Calculated properties

[harmonic transition-state theory on optB88-vdW//rev-vdW-DF2] surface reaction NH2NH_ads → NH2N_ads + H_ads on TiN(100), N/Ti termination (remark: the same calculation in rev-vdW-DF2 missed its lab check on barriers): log₁₀ of the forward rate constant k_f (s⁻¹) at 200 °C = -3.0, log₁₀ of the forward rate constant k_f (s⁻¹) at 300 °C = -0.3, log₁₀ of the forward rate constant k_f (s⁻¹) at 400 °C = 1.5, log10(k_rev/s⁻¹) at 300 °C, per site at unit coverages = 7.9